First-principles data

HSE predicts that B2NP (Pmc2_1, No. 26) has a calculated Eg (direct) of 1.964 eV.
WC gives MgCa2S3 (P-3m1, No. 164) a calculated Eg (direct) of 3.238 eV.
HSE predicts that Al2GaInN4 (P3m1, No. 156) has a calculated Eg (direct) of 2.310 eV.
r²SCAN predicts that In2PAs (P3m1) (+2.4% biaxial strain in the (0001) plane) has a calculated Eg (direct) of 0.399 eV.
r2SCANh predicts that ordered Cd0.5Zn0.5O (P-4m2, No. 115) has a calculated Eg (direct) of 1.153 eV.
HSE predicts that Pb2SrS3 (Immm) (on the lattice of Ba2SrS3) has a calculated Eg (direct) of 2.327 eV.
GGA-PBEsol predicts that BaMg2As2O8 (R-3) (at 6 GPa) has a calculated Eg (direct) of 3.661 eV.
DFT-LDA predicts that Ba2SeTe (R-3m) has a calculated Eg (direct) of 1.692 eV.